| formula | symmetry | theory | ΔE_f [eV/atom] |
|---|---|---|---|
| GdNiO₂ | C2/m | HSE06 | -2.47 |